Crystal, Space group, System, observed, Theory, Remark, Result
Al6InN7, #160, -, -, SevenNet-0+D3(BJ) (machine-learned potential), -, volume 11.2 Å³ per atom
Ru2WNbTa2, #65, at 15 GPa, -, DFT-r2SCAN, -, longest distance from Ta to its first shell of neighbours 2.699 Å; change in volume -5.038 %
Sc2InAlN4, Pm, "+2% uniaxial strain along [010], other dimensions held", -, DSH, -, theoretical band gap 3.14 eV
TlLaO3, #194, -, -, DFT-HSE06, -, theoretical band gap 2.42 eV
ZnCd3Se3Te, #156, -, -, DFT (LDA), -, formation energy -0.50 eV per atom
CaFI, P4/nmm, -, -, DFT-PBEsol, -, elastic constant C33 14.63 GPa; elastic constant C44 7.87 GPa; Poisson's ratio (Hill average) 0.208; longitudinal speed of sound in a polycrystal 2.974 km/s; transverse speed of sound in a polycrystal 1.807 km/s; elastic Debye temperature 206.7 K
CdCs2Se2, #72, -, -, DFT-HSE06, -, highest zone-centre vibration of the computed cell 183.8 cm⁻¹
La2O, #186, -, -, DFT-HSE06, -, formation energy -1.75 eV per atom
LaCuSb, P-6m2, on the lattice of LaPtSb, -, DFT-HSE06, -, lowest optical phonon at the zone centre (negative if imaginary) 65.68 cm⁻¹
ScAl2N3, P3m1, -, -, TASK, -, theoretical smallest direct gap 4.124 eV
NbPtSe4, #10, -, -, DFT-r2SCAN, doubtful: it includes the strain energy of another functional's geometry, formation energy -0.58 eV per atom
Al, -, -3.6% uniaxial strain along [111], -, PET-OMat-S (machine-learned potential), -, "energy relative to the unstrained cell 5.671 meV/atom; uniaxial stress, positive in tension -3.078 GPa"
wurtzite MgTe, -, +1.5% biaxial strain in the (0001) plane, "unstrained MgTe (β, wurtzite, P63mc): band gap 3.49 eV (direct)", DFT-r2SCAN, -, theoretical smallest direct gap 2.976 eV
Fe4PdCr, #216, -, -, DFT-PBEsol, "doubtful: the cells may be in different spin or electronic states, so their differences needn't come from the stated change", highest zone-centre vibration of the computed cell 374.4 cm⁻¹
PbZrCaSrO6, #146, -1.6% uniaxial strain along [1-100], -, r²SCAN+rVV10, -, theoretical smallest direct gap 3.144 eV
Ge5Pb3C6, #8, -, -, PET-MAD-S 1.6 (machine-learned potential), -, formation energy 0.70 eV per atom
AgNa3O2, #72, -, -, HISS+SOC, -, theoretical band gap 2.89 eV
CuYP, #189, -, -, DFT-r2SCAN, -, formation energy -0.89 eV per atom
InCo2Ti, #225, -, -, DFT-PBEsol, -, formation energy -0.29 eV per atom
Zn2FePd3, #123, on the lattice of Pd3FeCu2, -, DFT-r2SCAN, without LO-TO splitting, highest zone-center phonon 233 cm⁻¹
LiCaRuGa3, R3m, +1.5% biaxial strain in the (0001) plane, -, PET-OMAD-S (machine-learned potential), -, "energy relative to the unstrained cell 2.972 meV/atom; mean in-plane stress, positive in tension 1.834 GPa"
LaSeO3F, P-1, "-4.5% uniaxial strain along [001], other dimensions held", -, M08-SO, -, theoretical band gap 8.26 eV
CoTiGe, #189, -2.4% uniaxial strain along [11-20], "unstrained CoTiGe (Fe2P type, hexagonal, P-62m): a = 6.222, c = 3.727 Å (X-ray diffraction)", DFT-r2SCAN, -, lattice constant c 3.732 Å; density 7.412 g/cm³; mean distance to the nearest neighbour 2.435 Å; shortest distance from Co to its first shell of neighbours 2.347 Å; longest distance from Co to its first shell of neighbours 2.987 Å; mean transverse strain 0.744 %
Ga3B2P5, #44, -, -, SevenNet-0 (machine-learned potential), -, shear modulus (Hill average) 35.27 GPa; Young's modulus (Hill average) 92.75 GPa; highest zone-centre vibration of the computed cell 568.1 cm⁻¹; Poisson's ratio (Hill average) 0.315; Vickers hardness (empirical estimate) 5.326 GPa; longitudinal speed of sound in a polycrystal 5.820 km/s